First-principles data

Calculations on a Sb_Si center (site 3 of 5) in monoclinic Ge3 Nb4 Si5 Ti4 (Pm) (1 in 10) with DFT-HSE06 (remark: doubtful: it includes the strain energy of another functional's geometry) yield a substitutional energy of 1.21 eV. Calculations on a Te_Si center in orthorhombic Ca3 O1 Si1 (Imma) (1 in 6) with DFT-HSE06 yield a substitutional energy of -0.21 eV. Calculations on a Cd_Mg center in monoclinic As2 La1 Mg1 Ni2 (C2/m) (1 in 4) with DFT-PBEsol yield a substitutional energy of 1.27 eV. Calculations on a Sn_In center (next to 2 P and 2 Sb) in monoclinic Ga3 In2 P2 Sb3 (Cm) (1 in 6) with DFT (LDA) (remark: doubtful: it includes the strain energy of another functional's geometry) yield a substitutional energy of 0.69 eV. Calculations on a F_O center in tetragonal Ba2 I1 Na1 O6 (I4/mmm) (1 in 18) with DFT-PBEsol yield a substitutional energy of -1.06 eV. Calculations on a Sb_Sn center (site 1 of 2) in trigonal Se10 Sn2 Ti1 Zr2 (P3m1) (1 in 6) with MS1 (remark: doubtful: it includes the strain energy of another functional's geometry) yield a substitutional energy of 0.78 eV. With DFT (LDA), we obtain for a C_Ga center (site 1 of 3) in rhombohedral Ga7 Te10 (R32) (1 in 14) (remark: doubtful: it includes the strain energy of another functional's geometry) a substitutional energy of 4.77 eV. Calculations on a Ga_Ge center in tetragonal Cd1 Ge2 Y2 (P4/mbm) (1 in 12) with DFT-PBEsol yield a substitutional energy of 0.36 eV. Calculations on a Nb_Mo center in hexagonal Mo1 Se2 Te4 W2 (P-6m2) (1 in 4) with TM (remark: doubtful: it includes the strain energy of another functional's geometry) yield a substitutional energy of -0.92 eV. With DFT-r2SCAN, we obtain for a Te_Se center (site 2 of 3) in triclinic Pb7 S4 Se3 (P1) (1 in 6) (remark: doubtful: it includes the strain energy of another functional's geometry) a substitutional energy of 0.70 eV. Calculations on a Sn_Pb center in orthorhombic O2 Pb1 (Pnma) (1 in 8) with r2SCAN+SOC (remark: doubtful: it includes the strain energy of another functional's geometry) yield a substitutional energy of -2.50 eV. With N12, we obtain for a Li_Ta center in rhombohedral Ba2 La1 O6 Ta1 (R-3) (1 in 4) (remark: doubtful: it includes the strain energy of another functional's geometry) a substitutional energy of 12.35 eV. Calculations on a Bi_Te center (site 1 of 3) in a sheet of Mo1 Se1 Te3 W1 (1 in 18) with DFT-r2SCAN yield a substitutional energy of 1.63 eV. Calculations on a Ta_Ti center (15-fold site) in hexagonal Sn3 Ti5 (P6_3/mcm) (1 in 20) with PET-OMat-S (machine-learned potential) yield a substitutional energy of 0.73 eV. With SG4, we obtain for Cl substituting for Se (site 7 of 7) in Sn3PtSSe7 (P1) (1 in 14) (remark: doubtful: it includes the strain energy of another functional's geometry) a substitutional energy of -0.46 eV. With MACE-MPA-0 (machine-learned potential), we obtain for a Ge_Si center in monoclinic Cu2 Se2 Si1 Te2 Zn1 (C2) (1 in 4) a substitutional energy of 0.09 eV. With DFT-HSE06, we obtain for S substituting for N in CrMo2CN2 (P-6m2) (1 in 8) (remark: doubtful: it includes the strain energy of another functional's geometry) a substitutional energy of -2.87 eV. Calculations on Ti substituting for Mo in Ta4Mo2RuCo (R-3m) (1 in 8) with DFT-HSE06 yield a substitutional energy of 0.99 eV. Calculations on a Te_S center (site 2 of 3) in orthorhombic Cu3AsS4 (1 in 16) with DFT-HSE06 (remark: doubtful: it includes the strain energy of another functional's geometry) yield a substitutional energy of 0.93 eV. Calculations on Al substituting for Ga (site 2 of 2) in hexagonal Ga2S3 (P61) (1 in 12) with DFT-HSE06 yield a substitutional energy of -1.01 eV. With DFT-r2SCAN, we obtain for Lu substituting for Ti in TiS3 (P21/m) (1 in 8) (remark: doubtful: it includes the strain energy of another functional's geometry) a substitutional energy of -0.27 eV. With DFT-r2SCAN, we obtain for Zn substituting for Ga in Y2Ir3Ga (P63/mmc) (1 in 6) a substitutional energy of 0.76 eV. Calculations on a Ga_Si center (next to 6 Pt and 3 Ti) in monoclinic Pt4 Si4 Ti3 (C2/m) (1 in 12) with optPBE-vdW (remark: doubtful: it includes the strain energy of another functional's geometry) yield a substitutional energy of 0.33 eV. Calculations on a Br_S center in monoclinic Nb4 S2 Se2 Ta1 (C2/m) (1 in 6) with DFT-HSE06 yield a substitutional energy of 2.34 eV. Calculations on K substituting for Sr in SrH2O2 (Pnma) (1 in 8) with DFT (LDA) (remark: doubtful: it includes the strain energy of another functional's geometry) yield a substitutional energy of 5.21 eV. With DFT-PBEsol, we obtain for a Sb_Se center (site 2 of 2) in tetragonal Cu2 La1 Lu1 O2 Se2 (P4mm) (1 in 8) a substitutional energy of 1.85 eV. Calculations on a Se_Te center (site 1 of 2) in tetragonal Ag1 O8 Te2 Y1 (I-4) (1 in 8) with SG4 yield a substitutional energy of 0.90 eV. Calculations on a Na_Ge center (site 2 of 3) in trigonal Ge4 Ir1 (P3_121) (1 in 24) with r2SCAN+D3(BJ) yield a substitutional energy of 1.05 eV. With DFT-r2SCAN, we obtain for a Mo_Hf center in cubic Ba2 Hf1 O6 Y1 (Fm-3m) (1 in 4) (remark: doubtful: the cells may be in different spin or electronic states, so their differences needn't come from the stated change) a substitutional energy of -0.24 eV. With DFT (LDA), we obtain for a Ru_Ge center in tetragonal As2 Ge1 Mg1 (I-42d) (1 in 8) (remark: doubtful: it includes the strain energy of another functional's geometry) a substitutional energy of 1.62 eV. With DFT-r2SCAN, we obtain for Nb substituting for Sc in ScCuGa2 (P4/mmm) (1 in 8) a substitutional energy of 0.38 eV. With MACE-MPA-0 (machine-learned potential), we obtain for As substituting for Al (next to 2 Al and 10 Pt) in Pt5Al3 (Pbam) (1 in 12) a substitutional energy of 2.55 eV.